Computed values

Compound & Space group & Case & Theory & Remark & Result \\
\hline
SiCl$_{4}$ on Mo(110) & - & - & rev-vdW-DF2 & - & shortest adsorbate-to-substrate Cl–Mo bond distance 2.71 Å; longest Cl-Si bond length in the adsorbate 2.07 Å \\
Si at the coincidence interface of Rh(111) with β-Si3N4(0001) & - & one solute atom per 1.56 nm², matched at 25:3 surface cells, rotated by 30°, Si3N4 strained by 2% and 2% & DFT (PBEsol) & not checked against measurements; an idealized interface, with no sites tried inside the Si3N4 & E$_{seg}$ at the most favorable segregation site, relative to a substitutional site in bulk Rh (negative if bound) -0.86 eV \\
reaction RuCp2(g) + 1/2 [Al(N(CH3)2)3]2(g) → RuAl(s) + 2 CpH(g) + 3 CH3NCH2(g) + 1/2 H2(g) & - & - & ωB97M(2) with measured sublimation enthalpies and rev-vdW-DF2's formation energy of the solid & the same calculation in ωB97M-V missed its lab check & ΔH(298 K) of reaction 4.86 eV \\
amorphous Si$_{3}$N$_{4}$ surface with 4.3 NH$_{2}$ nm⁻² and 4.3 NH nm⁻² & - & reaction [C2H3O2]* + Mo(PhEt)2 → [C2H3O2]Mo(PhEt)* + PhEt (Mo(PhEt)2 = bis(ethylbenzene)molybdenum) at a full inhibitor layer of acetic acid (bound by AcOH + NH2* → C2H3O2* + NH3; 4.3 per nm²), less one molecule per cell,, 1.16 nm² cell & optB88-vdW//r²SCAN+rVV10 & not checked against measurements; its edge-sharing tetrahedra may be unusually reactive; one patch of a glass that a learned potential made; the slab has a lower form & ΔE$_{rxn}$ (separated reactants → separated products) 0.21 eV \\
dehydrated a-SiO$_{2}$ surface carrying free OH groups (1.4 per nm²) alongside strained, exposed Si atoms & - & surface Si atom (bonded to 4 O; 1.1 Å below the surface's top heavy atom; one of 8 alike) & r²SCAN ΔSCF on r²SCAN+rVV10 geometries & its lab check passed, but had no case like this; one small patch, and a learned potential made the glass; the surface is metastable, as it has a lower form & Si 2p3/2 BE (vs. E$_{vac}$, one-point calibration to experiment) 109.34 eV; Si 2p3/2 chemical shift referenced to the substrate's own Si 2p3/2 line 0.53 eV; Si 2p3/2 CLS in the initial-state approximation, relative to the substrate peak 0.42 eV; relaxation contribution to the Si 2p3/2 chemical shift with respect to the substrate peak 0.11 eV \\
cassiterite (tin dioxide) & - & Cl$_\text{i}$, in the growth that favours it most, with chemical potentials relative to the elements of -1.2 eV for Cl & r²SCAN with HSE06 band edges & a lower state may be missing; an unsure finite-size correction; not checked against measurements & formation energy E$_{f}$ of the defect with charge +3 for a Fermi level at the top of the valence band 2.92 eV \\
the aqueous conversion of [VO2(H3PO4)(H2O)3]⁺ (distorted octahedral, singlet, ligand bound by 1 phosphoryl O, protonated at phosphoryl O ×3) to [VO(H2PO4)(OH)(H2O)3]⁺ (octahedral, singlet, ligand bound by 1 phosphoryl O, protonated at phosphoryl O ×2) & - & balanced by liquid water; ligand, in any protonation state: phosphate & ωB97M-V/SMD//B3LYP-D4 with no outer waters & not checked against measurements & standard-state Gibbs free energy change (25 °C) 4.7 kJ mol⁻¹ \\
a-Al$_{2}$O$_{3}$ (7.2 OH/nm²) after the reaction O-H* + Ru(EtCp)2 → O-Ru(EtCp)* + EtCpH & - & reaction Ru(EtCp)* + H2 → RuH* + EtCpH, 1.11 nm² cell & ωB97M-V//r²SCAN+rVV10 & not checked against measurements; a lower path may exist; a structure isn't fully relaxed; one patch of a glass that a learned potential made; the reference surface relaxed to a lower form; the slab has a lower form & apparent activation energy relative to the separated reactants 1.24 eV \\
In monomer on bare InP(110) & - & - & transition-state theory on rev-vdW-DF2 with r²SCAN+rVV10's prefactor & the same calculation in r2SCAN+rVV10 missed its lab check on barriers & hopping rate per path in the easiest direction at 25 °C 1.9e+09 s⁻¹; hopping rate per path in the easiest direction at 100 °C 7.1e+09 s⁻¹; hopping rate per path in the easiest direction at 250 °C 3.2e+10 s⁻¹ \\
gaseous Ta(O)Me3 & - & name: trimethyloxotantalum & ωB97X-D3(BJ) & - & Ta–O distance 1.711 Å; Ta–C interatomic distance (central atom to ligand) 2.156 Å; θ(C–Ta–C) 111 deg; C–Ta–O angle 108 deg \\
HF-induced splitting of Ge(OH)$_{3}$-OGe(OH)$_{3}$ (GeO$_{2}$ model cluster) at its Ge–O bond with H$_{3}$O⁺ as co-reactant under aqueous conditions & - & 3 further explicit waters, etchant at 1 mol/L, its parts already together, associative path & PBE0-D3(BJ)/SMD//B3LYP-D4 & this method missed its lab check & free energy of the pre-reaction complex with respect to the isolated reactants at 25 °C 15.5 kJ mol⁻¹; ΔG$_{TS1}$ relative to the sum of the isolated reactants (Ge–F bond making, T = 25 °C) 32.6 kJ mol⁻¹; free-energy difference at 25 °C (first intermediate, an adduct, minus separated reactants) 18.3 kJ mol⁻¹; G$_{rel}$ of intermediate 2 (adduct, 25 °C, reference: reactants at infinite separation) 11.3 kJ mol⁻¹; Gibbs free energy of TS3 (Ge-O bond cleavage) relative to the separated reactants at 25 °C 23.8 kJ mol⁻¹; Gibbs free energy of the product complex relative to the separated reactants at 25 °C 15.9 kJ mol⁻¹ \\
silicon & - & Te$_\text{Si}$, charge +1, 1 unpaired electron, no free-carrier scattering & HSE06 (partly with r²SCAN force constants) + T-matrix and Boltzmann transport & the same calculation in r2SCAN missed its lab check on dopants that give free carriers; leaves out scattering by the defect's spin or reorientation; rough, as it's largely extrapolated to long waves; from a small supercell, whose images affect the defect strongly & κ$_{L}$ at room temperature with 1 × 10²¹ defects/cm³ 20.9 W/(m K) \\
shorted capacitor of polar (Pca21) Hf0.5Zr0.5O2 (001) on W(110) and under Mo(110) & - & 8 cation planes thick, ordered alloy, bcc W and bcc Mo strained to fit the film, abrupt single-domain model, polarization counted from cubic fluorite & r²SCAN+rVV10 & not checked against measurements & lower principal strain of the bottom electrode to fit the film (positive if tensile) 0.3 %; higher principal strain of the bottom electrode to fit the film (positive if tensile) 2.1 %; lower principal strain of the top electrode to fit the film (positive if tensile) 0.7 %; higher principal strain of the top electrode to fit the film (positive if tensile) 2.6 % \\
shorted capacitor of wurtzite Al0.67Sc0.33N (0001) on Ti-ended TiN(111) and under Ru(0001) & - & 8 cation planes thick, ordered alloy with zigzag chains of the rarer cation, rock-salt TiN and hcp Ru strained to fit the film, abrupt single-domain model, polarized toward the top interface & LDA on r²SCAN+rVV10 geometries & the same calculation in HSE06 missed its lab check; the bottom electrode is strained by up to 5.6% & electron injection barrier at the electrode from which the polarization points away 0.49 eV; electron barrier Φ$_{e}$ at the interface with positive bound polarization charge 1.32 eV; Schottky barrier for holes Φ$_{Bp}$ (P away from the contact) 2.33 eV; depth of the valence-band maximum below the electrode Fermi level (P toward the interface) 1.51 eV \\
gaseous Mo(NMe2)3 & - & name: tris(dimethylamido)molybdenum & ωB97M-V//ωB97X-D3(BJ) & not checked against measurements & vertical ionisation energy (VIE) 7.18 eV; vertical electron affinity (VEA) 0.10 eV; adiabatic electron affinity E$_{ea}$ 0.24 eV; vertical detachment energy (VDE) of the anion 0.24 eV \\
cyclo[C(CH3)(O)CHCHCHCH] adsorbed on Rh(211) & - & - & optB88-vdW//rev-vdW-DF2 & the same calculation in rev-vdW-DF2 missed its lab check & formation energy w.r.t. CH$_{4}$(g) + H$_{2}$O(g) + H$_{2}$(g) 4.88 eV \\
gaseous SbCl3(PH3) & - & name: trichloro(phosphine)antimony & CCSD(T)//ωB97X-D3(BJ) & not checked against measurements; DFT may falsely share the charge between the ion's pieces & adiabatic ionisation potential (AIP) for forming the cation as weakly bound fragments 9.06 eV \\
CH$_{2}$C(ads) → CH$_{2}$(ads) + C(ads) on mixed-terminated (Al/Sc) Al$_{3}$Sc(111) & - & - & harmonic transition-state theory on rev-vdW-DF2 & this method missed its lab check on barriers; an adsorbed atom has sunk below the surface & log10 of the backward rate constant in site⁻¹ s⁻¹ at 300 °C and unit coverages -6.2 \\
sphalerite-structure GaN:B (12.5 at.% of cations) & - & stress-free, one quasi-random Ga42B6N48 cell & r²SCAN+rVV10 & - & V per cation 21.00 Å3 \\
rock salt GaN with Ca on 8.33% of the cation sites and Si on 8.33% of the cation sites & - & stress-free, one quasi-random Ga40Ca4Si4N48 cell & r²SCAN+rVV10 & - & V per cation 19.35 Å3 \\
aqueous cleavage of the Si-H bond of Si(SiH3)3-H (a cluster model of silicon) by HF with HCl & - & 3 further explicit waters, etchant at 1 mol/L, its parts already together, direct path with no adduct & ωB97M-V/C-PCM//B3LYP-D4 & this method missed its lab check & free energy of the pre-reaction complex with respect to the isolated reactants at 25 °C 36.5 kJ mol⁻¹; ΔG$_{TS}$ relative to the free reactants at 25 °C (Si–F formed, Si–H broken, 2 H transferred) 107.8 kJ mol⁻¹; Gibbs free energy of the product complex relative to the separated reactants at 25 °C -37.0 kJ mol⁻¹ \\
F-43m InAs host with selenium incorporated at 1.56% of the arsenic lattice positions (2.8×10²⁰ cm⁻³) & - & periodic array of neutral dopants, at the undoped r2SCAN+rVV10 lattice, no spin-orbit coupling & DFT (r2SCAN) & the same calculation in HSE06 missed its lab check & calculated doping-induced band gap change between the host-like band edges -0.011 eV \\
aqueous reaction with reactants SiF(SiH$_{3}$)$_{3}$ and H$_{2}$O$_{2}$ and products SiF(SiH$_{3}$)$_{2}$(OSiH$_{3}$) and H$_{2}$O & - & undissociated molecules at 1 mol/L in pure water, no explicit solvent & PBE0-D3(BJ)/SMD//B3LYP-D4 & checked against only a few measurements & reaction Gibbs energy Δ$_{r}$G at 25 °C -490.4 kJ mol⁻¹ \\
a parallel bilayer of SnS2 on H-MoTe2 in AbA CaB stacking & - & sites lettered from the bottom, anions in capitals, strained to a common lattice & optB86b-vdW & not checked against measurements; rough, as the gap is nearly or fully closed & calculated energy band gap 0.0 eV \\
the reaction Al(CH3CH(CH2)CH3)Cl2* → AlCl2* + CH3CH(CH2)CH3* on Al/Ni-terminated NiAl(110) & - & - & optB88-vdW//rev-vdW-DF2 & this method puts whole depositions too far uphill & energy change of the surface reaction, each species adsorbed on its own 0.64 eV \\
the reaction Nb(N(CH3)2)5(g) + 2 SiH4(g) → NbSi2(s) + 5 CH3NCH2(g) + 13/2 H2(g) & - & - & ωB97M-V with measured sublimation enthalpies and rev-vdW-DF2's formation energy of the solid & this method missed its lab check & ΔH(298 K) of reaction 3.10 eV \\
low-density a-InGaZnO$_{4}$ model with ρ = 4.75 g·cm⁻³ & - & O atom (bonded to 4 Zn; 2.94 Å from the defect) at an O vacancy (charge +2; the missing O was bonded to 1 In, 1 Ga and 1 Zn; nearest metals Zn at 2.0 Å, In at 2.3 Å, Ga at 2.9 Å, Zn at 3.2 Å and Ga at 3.3 Å) & DFT (r2SCAN) & such values missed their lab check; a learned potential made the glass & NQCC C_Q for ¹⁷O 2.66 MHz; asymmetry η$_{Q}$ of the quadrupole coupling tensor 0.51 \\
the aqueous conversion of [Sc(NH3)(OH)(H2O)4]²⁺ (octahedral, singlet) to [Sc(NH3)(OH)(H2O)5]²⁺ (pentagonal bipyramidal, singlet) & - & balanced by liquid water & LC-ωPBE-D3(BJ)/SMD//B3LYP-D4 with no outer waters & not checked against measurements & standard-state Gibbs free energy change (25 °C) 19.5 kJ mol⁻¹ \\
3C-silicon carbide & F$\bar{4}$3m & Fe$_\text{Si}$, neutral & DFT (PBEsol) & from a small supercell, whose images affect the defect strongly & radial distance R of the 4 nearest C atoms from Fe 1.88 Å; Fe–C bond-stretching force constant (4 nearest C neighbours) 9.5 eV/Å² \\
vacant O site in amorphous In–Zn oxide (In:Zn = 2:1) & - & 168-atom sample no. 2 & HSE06 (relaxed in HSE06) + transition-state theory with r²SCAN prefactors & a learned potential made the glass; not checked against measurements & Arrhenius activation energy of the defect diffusivity (q = +2, 100–400 °C) 1.02 eV; log10 of the diffusion pre-exponential factor D$_{0}$ in cm²/s, charge state +2, 100 to 400 °C -1.2 \\
dissociation of gaseous Mo(PF$_{3}$)$_{5}$ into Mo(PF$_{3}$)$_{4}$ and PF$_{3}$ & - & - & ωB97M-V//ωB97X-D3(BJ) & not checked against measurements & BDE(0 K) 1.63 eV \\
magnesium oxide & - & Au$_\text{i}$ & r²SCAN with HSE06 band edges & a further charge may be stable; a lower state may be missing & highest thermodynamically stable charge state 3 e; lower end of the stable charge-state range -1 e \\